First-principles data

With LAK on r2SCAN geometries, we obtain for an O atom (bonded to 1 In, 1 Ga and 1 Zn at 1.86 to 2.08 Å) in amorphous InGaZnO4 generated with a cooling rate of 3 K/ps (defect-free, melt-quenched sample 3) (remark: such values missed their lab check; a learned potential made the glass) a ¹⁷O NMR quadrupolar coupling parameter C_Q of 4.09 MHz.